* clean TiN (100) facet, reaction SiH3(NSi2H6) → SiH3* + NSi2H6* at a full inhibitor layer of aniline (bound by aniline → C6H6N* + ½ H2; 4.5 per nm²), less one molecule per cell,, 1.78 nm² supercell, gas pressure 10 Pa: transition-state theory on rev-vdW-DF2//r2SCAN+rVV10 (remark: not checked against measurements; from a constrained structure, not a true saddle; the top may be a constrained point on the way into the layer; with estimated vibrations) Arrhenius activation energy of the reaction from the adsorbed state at 250 °C 0.82 eV, log10 of the forward rate constant from the adsorbed state (s⁻¹) at 250 °C 8.1, log10(k_−1/s⁻¹) for the reverse step at 250 °C 11.9, log10(forward TOF / s⁻¹) at 250 °C, without the back reaction 2.3
* amorphous HfO2 with 6.7 OH/nm², reaction [C8H17S]* + Hf(NMe2)4 → NMe2* + [C8H17S]Hf(NMe2)3 (Hf(NMe2)4 = tetrakis(dimethylamido)hafnium) at a full inhibitor layer of 1-octanethiol (bound by OctSH + OH* → C8H17S* + H2O; 4.2 per nm²), less one molecule per cell,, 1.19 nm² supercell, gas pressure 10 Pa: transition-state theory on optB88-vdW//r2SCAN+rVV10 (remark: not checked against measurements; from a constrained structure, not a true saddle; one patch of a glass that a learned potential made; the products lie above the transition state; with estimated vibrations) Arrhenius activation energy of the reaction from the adsorbed state at 250 °C 0.80 eV, log10 of the forward rate constant from the adsorbed state (s⁻¹) at 250 °C -0.2, log10(k_−1/s⁻¹) for the reverse step at 250 °C 13.0, log10 of the reaction probability at 250 °C -10.1
* pristine W(110), reaction HfCp2Cl2 → Hf(C5H5)2Cl* + Cl* (HfCp2Cl2 = dichlorobis(cyclopentadienyl)hafnium) at a full inhibitor layer of aniline (bound by aniline → C6H6N* + ½ H2; 2.7 per nm²), 1.48 nm² supercell, gas pressure 10 Pa: transition-state theory on r2SCAN+rVV10 (remark: not checked against measurements; from a constrained structure, not a true saddle; the top may be a constrained point on the way into the layer; with estimated vibrations) Arrhenius activation energy of the reaction from the adsorbed state at 250 °C 0.12 eV, log10 of the frequency factor for reaction of the adsorbed molecule in s⁻¹ at 250 °C 12.0, log10 of the forward rate constant from the adsorbed state (s⁻¹) at 250 °C 10.8, log10(k_−1/s⁻¹) for the reverse step at 250 °C 10.6, log10(forward TOF / s⁻¹) at 250 °C, without the back reaction 4.0
* amorphous SiO2 with 4.1 OH/nm², reaction [C6H5O]* + MoCl5 → Cl* + [C6H5O]MoCl4 at a full inhibitor layer of phenol (bound by phenol + OH* → C6H5O* + H2O; 4.1 per nm²), 1.45 nm² supercell, gas pressure 10 Pa: transition-state theory on rev-vdW-DF2//r2SCAN+rVV10 (remark: not checked against measurements; one patch of a glass that a learned potential made; the slab has a lower form; with estimated vibrations) Arrhenius activation energy of the reaction from the adsorbed state at 400 °C 2.71 eV, log10 of the forward rate constant from the adsorbed state (s⁻¹) at 400 °C -8.1, log10(k_−1/s⁻¹) for the reverse step at 400 °C -0.7, log10 of the reaction probability at 400 °C -21.2
* bare Ru(0001), reaction HfCp2Me2 → C12H15Hf* + H* (by C-H scission; HfCp2Me2 = bis(cyclopentadienyl)dimethylhafnium) at a full inhibitor layer of acetylacetone (enol) (bound by Hacac → C5H7O2* + ½ H2; 2.5 per nm²), less one molecule per cell,, 1.57 nm² cell, gas at 10 Pa: transition-state theory on rev-vdW-DF2//r2SCAN+rVV10 (remark: not checked against measurements; with estimated vibrations) Arrhenius activation energy of the reaction from the adsorbed state at 250 °C 0.84 eV, log10 of the forward rate constant from the adsorbed state (s⁻¹) at 250 °C 5.0, log10(k_−1/s⁻¹) for the reverse step at 250 °C 5.1, log10 of the reaction probability at 250 °C -4.6